- Ti3Hf2C2N3 (#5), Ge atom occupying a C lattice site (next to 2 Hf and 4 Ti), 1-in-10 replacement: DFT-HSE06 (remark: doubtful: it includes the strain energy of another functional's geometry) ΔE_sub 4.32 eV
- ScHfP2 (#141), Y atom occupying a Hf lattice site, 1-in-8 replacement: PET-OMat-S (machine-learned potential) ΔE_sub -0.64 eV
- ordered Ge0.125Si0.875 (#115), Bi atom occupying a Ge lattice site, 1-in-4 replacement: optB88-vdW (remark: doubtful: it includes the strain energy of another functional's geometry) ΔE_sub 1.75 eV
- Cd5Hg2Te7 (#8), Se atom occupying a Te lattice site (site 3 of 7), 1-in-21 replacement: r2SCAN+D3(BJ) (remark: doubtful: it includes the strain energy of another functional's geometry) ΔE_sub -0.27 eV